Simulation summary

r²SCAN gives Ti₃MoSe₆ [R-3] a magnetization M of 0.27 μ_B/atom.